Simulation summary

formula, system, functional, remark, result
near-interfacial V_Si center in a Si₄O₅N₂-on-Si(001) stack, "5.0 Å on the Si side of interface 2, site bonded to 4 Si atoms", TASK, one site in one model; one charge is only metastable; a nearby site is lower; a lower state of another sort isn't counted; the same calculation in HSE06 missed its lab check, (+2/0) charge transition level above the Si VBM -0.44 eV; (+1/0) charge transition level above the Si VBM -0.49 eV
regular Si-Si bond with added H and OH near the interface of nitrided SiO2 on Si(001), "located in Si, interface 1 at a distance of 1.2 Å", TASK, one site in one model; one charge is only metastable; a lower structure may be missing; includes a wider rearrangement of the stack; the same calculation in HSE06 missed its lab check, (+2/0) charge transition level above the Si VBM -1.12 eV; (+1/0) charge transition level above the Si VBM -3.10 eV
Si dangling bond (backed by two Si and one O) with P in place of the Si near the interface of La-doped HfO2/SiO2 on Si(001), "0.4 Å deep in Si, interface 4, bottom Si(001)/SiO₂ interface", HSE06 hybrid DFT, one site in one model; one charge is only metastable; this method missed its lab check, (0/-2) charge transition level above the Si VBM 2.04 eV
interstitial hydrogen near the interfaces of a Hf₀.₅Zr₀.₅O₂/SiO₂ bilayer dielectric on Si(001), "depth 6.5 Å in Si at interface 1 (top (001) Si face against SiO₂), bonded to 2 Si in charge state +1 and to 1 Si in charge state -1", HSE06 hybrid DFT, one site in one model; a metastable level; this method missed its lab check, "(0/-1) charge transition level above the Si VBM 0.68 eV; Ec − E(0/-1), Si 0.45 eV; thermodynamic charge-state transition energy (0/-1) measured from the valence band top of amorphous SiO₂ 4.65 eV; depth of the (0/-1) defect level below the conduction band edge of amorphous SiO₂ 2.82 eV; thermodynamic charge-state transition energy (0/-1) measured from the valence band top of amorphous Hf₀.₅Zr₀.₅O₂ 3.79 eV; depth of the (0/-1) defect level below the conduction band edge of amorphous Hf₀.₅Zr₀.₅O₂ 1.52 eV"
interstitial H in the HfO₂/Si(001) interface region, "depth 3.7 Å in Si at interface 1 (top (001) Si face against HfO₂), bonded to 2 Si in charge state +1 and to 1 Si in charge state -1", TASK, one site in one model; a metastable level in HSE06; its depth differs with its charge; the same calculation in HSE06 missed its lab check, (0/-1) charge transition level above the Si VBM 0.72 eV
near-interface N–H complex (N on the Si site) in Al₂O₃/Si(001), "3.5 Å below the upper Al₂O₃/Si(001) interface (interface 1), in the Si", HSE06 hybrid DFT, one site in one model; one charge is only metastable; the passivant doesn't stay bonded at the defect; this method missed its lab check, (+1/0) charge transition level above the Si VBM -0.38 eV; (0/-1) charge transition level above the Si VBM 1.62 eV; (0/-2) charge transition level above the Si VBM 1.37 eV
an N vacancy near the interface of Si3N4 on Si(001), "4.3 Å into the amorphous Si3N4 from interface 2, at a site bonded to 3 Si", HISS, one site in one model; the same calculation in HSE06 missed its lab check, (+1/0) charge transition level above the Si VBM 0.83 eV
Si dangling bond back-bonded to three Si atoms near the Si₂N₂O/Si(001) interface, "located in Si, interface 2 at a distance of 1.0 Å", HSE06 hybrid DFT, one site in one model; one charge is only metastable; this method failed its lab check, "(+1/0) charge transition level above the Si VBM -0.02 eV; Ec − E(+1/0), Si 1.15 eV; thermodynamic charge-state transition energy (+1/0) measured from the valence band top of amorphous Si₂N₂O 1.76 eV; depth of the (+1/0) defect level below the conduction band edge of amorphous Si₂N₂O 3.25 eV"
V_O near the interfaces of a ZrO₂/SiO₂ bilayer on Si(001), "2.2 Å past interface 1, in the a-SiO₂ film covering the top (001) face of Si, site's bonded neighbours: 2 Si", HSE06 hybrid DFT, one site in one model; one charge is only metastable; not converged with the cell's size; this method missed its lab check, "(+1/0) charge transition level above the Si VBM -0.96 eV; Ec − E(+1/0), Si 2.08 eV; thermodynamic charge-state transition energy (+1/0) measured from the valence band top of amorphous SiO₂ 2.83 eV; depth of the (+1/0) defect level below the conduction band edge of amorphous SiO₂ 4.64 eV; thermodynamic charge-state transition energy (+1/0) measured from the valence band top of amorphous ZrO₂ 2.13 eV; depth of the (+1/0) defect level below the conduction band edge of amorphous ZrO₂ 2.93 eV"